DFT results

Compound, Space group, Case, Method, Remark, Energy relative to the parallel start [meV per Co atom]
Mo-Co-Pt compound MoCoPt2, #25, UUDD spin arrangement, r²SCAN, doubtful, 14.96
Rh4CoSi2, R-3m, spins up-up-down, r²SCAN, doubtful, -180.5
Co3Al2Se6, R3, spins up-up-down, r²SCAN, doubtful, -120.9
CoB2O4, #15, UUDD spin arrangement, PBEsol+U, "doubtful: the run may have ended in a false, metastable or unconverged electronic or spin state", 205.9
Y-Co-Ni compound YCo3Ni2, #191, "two-up, one-down spin sequence", r²SCAN, doubtful, 218.5
cobalt oxide CoO, #216, UUDD spin arrangement, r2SCAN+SOC, doubtful: the result may owe much to the strain of another method's geometry, -163.3
HfZr3Co4Pt4In4, #215, spin arrangement: tetrahedral, GGA-PBEsol, doubtful, 7.194
Co-Cu compound CoCu3, #63, UUDD spin arrangement, r²SCAN, doubtful, 103.8
BaCoSeSO8, #8, "two-up, one-down spin sequence", BEEF-vdW, doubtful, 9.604
Na2CoF2Cl2, #12, ↑↓↑↓ spin order, GGA-PBEsol, "doubtful: the cells may be in different spin or electronic states, so their differences needn't come from the stated change", -41.72
copper cobalt rhodium fluoride CuCoRhF6, #149, "two-up, one-down spin sequence", CAM-B3LYP, "doubtful: the run may have ended in a false, metastable or unconverged electronic or spin state", 84.82